Simulation summary

conversion of surface-bound HCOOH to surface-bound CHOH and one O adatom on Rh(111) with acac preadsorbed at an areal density of 1.3 nm⁻², 1.57 nm² cell, acac: acetylacetonate by rev-vdW-DF2 (remark: this method missed its lab check on clean surfaces' barriers; the barrier may be too high, as the path starts above the reactants' lowest state; the clean surface's value is doubtful; the clean surface's cell may differ in width) => change in apparent activation energy relative to the clean surface, both measured from the gas phase -0.09 eV
diffusion of the pair of substitutional Ti and a vacancy on Ru sites along the Σ5 (310)[001] symmetric tilt grain boundary in CsCl-type RuAl by GGA-PBEsol (remark: not checked against measurements; not relaxed in its magnetic state) => ΔE_seg (reference: same defect in bulk RuAl, negative = segregation favored) -2.00 eV
Ru(0001) slab with an ordered (2×2) overlayer of O adatoms in threefold hcp positions (¼ monolayer), C atom (in C12H9Co2O6; bonded to O and Co, and to O and Ru of the surface) of reacted dicobalt hexacarbonyl tert-butylacetylene (split into C12H9Co2O6 (on O and Ru) and H (on Ru)), at a coverage of 0.57/nm² by r²SCAN on r²SCAN+rVV10 geometries (remark: other products may be lower) => ground-state partial charge on C from Bader analysis 1.38 e, Bader charge on core-ionised C, counting the hole's positive charge 0.35 e, gain in QTAIM electron population of the adsorbate due to the core hole (exaggerates the charge transfer) 1.40
a-InGaZnO4 surface at a coverage of 6.9 OH/nm², band of the O-H stretch of hydrogen-bonded OH bonded to In and Zr (one mode per cell) at the reacting site after the step O-ZrCl3* + H2O → O-ZrCl2(OH)* + HCl (earlier: ZrCl4 binds at O-H and loses Cl as HCl), 1.2 nm² surface cell by rev-vdW-DF2 (remark: such values missed their lab check in r2SCAN+rVV10; one small patch, and a learned potential made the glass; other bonds also changed, which the equation doesn't show; the product may have lower forms) => harmonic frequency 2928 cm^-1
a-GaZnO (Ga:Zn = 1:5), O atom (bonded to 1 Ga and 2 Zn; 3.42 Å from the defect) at an O vacancy with one H 2.8 Å away (charge -1; as H on metal; the missing O was bonded to 1 Ga and 2 Zn; the metals nearest to the vacant site are Zn at 1.5 Å, Ga at 1.6 Å, Zn at 1.9 Å, Zn at 3.2 Å and Zn at 3.5 Å) by r²SCAN (remark: not checked against measurements; a learned potential made the glass; metals trap two of the electrons, and in HSE06 such forms are almost never as stable as charge +1; without the cell's charged background, about 0.2 eV higher per unit of positive charge; with the core hole its sign may differ) => initial-state oxygen 1s core-electron binding energy minus its mean value in the film without defects -0.65 eV, initial-state O 1s core-level binding energy shift relative to the same atom in the defect-free structure -0.43 eV
β-Si3N4(0001) surface with 6.0 NH2 and 6.0 NH groups per nm², N atom (in H8NSi3; bonded to 3 Si) of the adsorbed product of the step N-H* + SiH3(NSi2H6) → N-SiH2(NSi2H6)* + H2, at a coverage of 0.67/nm² by r²SCAN+rVV10 (remark: the product may have lower forms) => length of the shortest nitrogen–silicon bond 1.73 Å, d_max(N–Si) 1.75 Å, height z (z = 0 at the top heavy atom of the adsorbate-free surface) 2.5 Å
Si, Te–Au defect pair (Te_Si–Au_Si), charge +1, spin 1, about C3v symmetry, nucleus: Si with 3 Si at 2.32 to 2.34 Å and 1 Au at 2.40 Å, 2.4 Å from the atom with the most spin, mean of 3 alike by DD-PBE0 on HSE06 geometries (remark: the ground state is unsure; the isotropic part lacks core polarization) => Fermi-contact hyperfine coupling a for silicon-29 -33.7 MHz, anisotropic part b of the silicon-29 hyperfine interaction (where A∥ = a + 2b) -13.9 MHz
monoclinic HfO2 (space group P21/c), H–vacancy defect pair (H_i–V_O), on O bonded to 4 Hf at 2.20 Å on average, magnetization 0 μB per cell at charge -1 and 1 μB per cell at charge -2 by r²SCAN (remark: the host also self-traps holes; such values missed their lab check) => emission FWHM at 0 K for hole capture in charge state -2 0.45 eV
interstitial N2 molecule in a-InGaZnO of composition In:Ga:Zn = 2:1:2, mean over sites beside voids by r²SCAN (remark: a learned potential made the glass; not checked against measurements; a lower hop is often missed; one hop doesn't show how mobile it is) => barrier height of the easiest single hop of N2 to a new site, charge state 0 1.29 eV
MgO, Ti–B defect pair (Ti_Mg–B_Mg), charge +2, spin 1/2, about C1 symmetry, nucleus: O with 1 Ti at 1.97 Å and 4 Mg at 2.03 to 2.12 Å, 1.97 Å from the atom with the most spin by DD-PBE0 on HSE06 geometries => ¹⁷O isotropic hyperfine coupling constant 3.24 MHz, anisotropic part b of the ¹⁷O hyperfine interaction (A∥ = a_iso + 2b) -0.91 MHz, ¹⁷O quadrupole coupling constant 1.10 MHz, integrated spin magnetization in the atom's Voronoi volume 0.000 electrons
a-InGaO (In:Ga = 1:1), O atom (bonded to 3 In and 1 Ga; 3.32 Å from the defect) at an O vacancy holding two H (charge +2; as one H on metal and a hydroxyl; the missing O was bonded to 2 In and 2 Ga; nearest metals Ga at 2.0 Å, In at 2.3 Å, Ga at 2.3 Å, In at 3.0 Å and In at 3.3 Å) by LAK on r²SCAN geometries (remark: such values missed their lab check; a learned potential made the glass) => C_Q(¹⁷O) 4.02 MHz
germanium (100)-(2×1) surface with one OH group and one hydrogen atom per dimer and the groups lined up on one side of the row, band of the Ge-O stretch of OH bonded to Ge (3 modes per cell) at the reacting site before the step O-H* + MoO2Cl2 → O-MoO2Cl* + HCl, 1.3 nm² surface cell by GGA-PBEsol (remark: not checked against measurements; rough, from few k-points) => I_IR per cell (in-plane, x + y) 100 km/mol
single Nb adatom on 1L h-BN by rev-vdW-DF2 (remark: the same calculation in r2SCAN+rVV10 missed its lab check on metal adatoms) => ΔE_ads from the free atom (negative = exothermic) -1.052 eV
a-InGaO (In:Ga = 2:1), O atom (bonded to 1 In and 3 Ga; 2.90 Å from the defect) at an O vacancy holding one H (charge +1; as H on metal; the missing O was bonded to 2 In and 2 Ga; nearest metals Ga at 1.8 Å, In at 2.2 Å, Ga at 2.3 Å, In at 2.4 Å and Ga at 3.4 Å) by r²SCAN (remark: not checked against measurements; a learned potential made the glass; the structure isn't a minimum in HSE06; without the cell's charged background, about 0.2 eV higher per unit of positive charge; with the core hole its sign may differ) => initial-state oxygen 1s core-electron binding energy minus its mean value in the film without defects 0.05 eV, initial-state O 1s core-level binding energy shift relative to the same atom in the defect-free structure 0.05 eV
the aqueous cleavage of the Si-O bond of SiH(SiH3)2-OH (a cluster model of silicon) by water (helped by H3PO4), 3 further explicit waters, etchant at 1 mol/L, associative path by ωB97M-V/C-PCM//B3LYP-D4 (remark: this method missed its lab check; the change with temperature is unreliable) => lg(k/s⁻¹) per bond from Eyring theory at 80 °C and c(etchant) = 1 mol/L 1.5, lg(k/s⁻¹) per bond from Eyring theory at 160 °C and c(etchant) = 1 mol/L 1.9
clean (-111)-oriented monoclinic ZrO2 surface, Ti atom (in Cl3Ti; bonded to 3 Cl, and to 2 O of the surface) of the adsorbed product of the step TiCl3* → TiCl2* + Cl* (earlier: TiCl4 dissociates at its bond to Cl), at a coverage of 0.75/nm² by PBEsol ΔSCF on r²SCAN+rVV10 geometries (remark: not checked against measurements; the product may have lower forms; less sure, as electrons probably drifted into a level that the hole pulls down; less sure for a transition metal in a compound) => Ti 2p3/2 core-level shift with respect to Ti bound to 4 Cl atoms in gaseous TiCl4 -2.10 eV
the reaction SiH2Cl2* → SiHCl2* + H* on Si-terminated Mo3Si(110) precovered with 8.9 Cl per nm², 1.35 nm² cell by r²SCAN+rVV10//rev-vdW-DF2 (remark: the same calculation in rev-vdW-DF2 missed its lab check on clean surfaces' barriers; the layer rearranges into a higher form than its reference, and a lower one may exist; the barrier may be too low, as DFT didn't follow the whole path) => reverse reaction barrier with respect to separately adsorbed products 1.23 eV
(101)-oriented α-cristobalite SiO2 with a single-silanol surface concentration of 4.9 × 10¹⁴ cm⁻², Ga atom (in CH5GaN; bonded to N and C, and to 2 O of the surface) of the adsorbed product of the step O-GaMe2* + NH3 → O-GaMe(NH2)* + CH4 (earlier: GaMe3 binds at O-H and loses Me as CH4), at a coverage of 0.61/nm² by HSE06 ΔSCF on r²SCAN+rVV10 geometries (remark: not checked against measurements; the product may have lower forms) => Ga 2p3/2 core-level shift with respect to Ga bound to 3 C in gaseous Ga(CH3)3 0.58 eV
Ag (space group Fm-3m), Li on Ag's site by r²SCAN => Bader charge on Li 0.87 e, Li magnetic moment 0 μB, closest Li-Ag contact 2.88 Å
SiH3SiHSiH2* dissociation into SiH3SiH* and SiH2* on the Co/Si-terminated CoSi2(110) surface by RPBE//rev-vdW-DF2 (remark: the saddle has no imaginary mode on a rigid slab; the barrier may be too low, as DFT didn't follow the whole path) => forward activation barrier from the adsorbed reactant 0.28 eV
adsorbate-free Au(111) surface, ordered monolayer of the sulfonic acid C18H38O3S (R-SO3H → RSO3* + ½ H2, R = octadecyl), 4.58 molecules/nm², 1 per cell by optB88-vdW on rev-vdW-DF2 geometries (remark: not checked against measurements; without the herringbone reconstruction) => average reaction energy per adsorbate (uncoated surface and gas as reference, negative = favourable) -2.34 eV
the reaction CHC(O)CCHCO* → CHC(O)CCHC* + O* on Ir(100) by harmonic transition-state theory on optB88-vdW//rev-vdW-DF2 (remark: the same calculation in rev-vdW-DF2 missed its lab check on barriers) => log₁₀ of the forward rate constant k_f (s⁻¹) at 200 °C 0.8, log₁₀ of the forward rate constant k_f (s⁻¹) at 300 °C 2.8, log₁₀ of the forward rate constant k_f (s⁻¹) at 400 °C 4.2, log₁₀(k_−1/s⁻¹), reverse step, per site with θ = 1 for each reacting adsorbate, T = 300 °C 3.7
gaseous PH2(NiPr2), name: (diisopropylamino)phosphine by ωB97M-V//ωB97X-D3(BJ) (remark: not checked against measurements; the ion is at best metastable) => adiabatic ionisation potential (AIP) 7.46 eV
encounter complex for gas-phase conversion of Ta(CH3)3Cl2 and Zn(C2H5)2 into Ta(C2H5)(CH3)3Cl and Zn(C2H5)Cl by ligand exchange, calculated as a singlet by ωB97X-D3(BJ) => ΔS(298 K, 1 bar) relative to separated reactants -177.3 J/(mol K), net charge of the first reactant fragment from Hirshfeld population analysis 0.03 e
Ga vacancy near the interface of amorphous SiO2 on amorphous InGaZnO4, 2.6 Å from interface 1 on the amorphous InGaZnO4 side by r²SCAN (remark: one site in one model; the glass itself may hold the carrier; the defect moves or rebonds away from this site; includes a wider rearrangement of the stack; the same calculation in HSE06 missed its lab check) => (+2/-1) charge transition level above the VBM of amorphous InGaZnO4 0.28 eV
non-crystalline In–Ga–Zn oxide with [In]:[Ga]:[Zn] = 1:2:1, O atom (bonded to 2 Ga and 1 Zn at 1.84 to 1.88 Å), pristine structure from quench run 8 by r²SCAN (remark: such values missed their lab check; a learned potential made the glass) => C_Q(¹⁷O) 5.99 MHz, quadrupolar asymmetry 0.30
N2OSi2 (space group Cmc21), substitutional Ni on the Si site, charge +1, spin 5/2, about C1 symmetry, nucleus: O with 1 Si at 1.61 Å and 1 Ni at 1.75 Å, 1.75 Å from the atom with the most spin by HSE => site-projected net spin of p character (PAW sphere) 0.220 electrons
clean rutile SnO2(110) surface, ligand transfer O* + COF2 → O-COF* + F*, which hands F to a top Sn atom (originally bonded to 5 O), 1.29 nm² supercell by HSE06-D3(BJ)//r²SCAN+rVV10 (remark: not checked against measurements; sensitive to the slab's thickness) => reactant adsorption energy before reaction (negative means binding) -1.64 eV, energy change from the separated reactants to the product -2.49 eV
missing O atom near the interface of noncrystalline SiO2 with the β-Ga2O3(010) surface, 5.3 Å into the β-Ga2O3 layer from interface 1, site with 3 gallium neighbours by HSE (remark: one site in one model) => spin-only total magnetic moment of the supercell, charge state 0 0.00 μB, minimum gallium–gallium separation across the vacancy in the 0 charge state 2.67 Å
diffusion of the pair of substitutional Ta and a vacancy on Ti sites along the (011) twin boundary in C54 TiSi2, a < b < c by GGA-PBEsol (remark: not checked against measurements) => ΔE_seg (reference: same defect in bulk TiSi2, negative = segregation favored) -0.28 eV
GaSb, substitutional vanadium on the Ga site, net magnetization 2 μB (q = 0), 3 μB (q = -1) by DD-r²SCAN (remark: such values missed their lab check) => ΔE_rel at q = 0, initial geometry q = -1 0.13 eV, Huang-Rhys parameter for charge state 0, from the relaxed geometry of charge state -1 14, accepting-mode phonon energy ħΩ for charge state 0, along the 0/-1 configuration coordinate 9 meV, ΔE_rel at q = -1, initial geometry q = 0 0.12 eV, Huang-Rhys parameter for charge state -1, from the relaxed geometry of charge state 0 13, accepting-mode phonon energy ħΩ for charge state -1, along the 0/-1 configuration coordinate 9 meV
gas-phase insertion transition state [Pt(CH3)2(CO)2···SiCl2]‡ leading to Pt(SiCl2CH3)(CH3)(CO)2, on the singlet potential energy surface by ωB97X-D3(BJ) => distance between the Pt and C atoms of the bond being broken 2.34 Å, Mayer bond index of the breaking Pt···C bond 0.50, incipient Pt–Si bond distance 2.30 Å, Mayer bond order of the incipient Pt···Si bond 0.71, incipient Si–C bond distance 2.40 Å, Mayer bond order of the incipient Si···C bond 0.49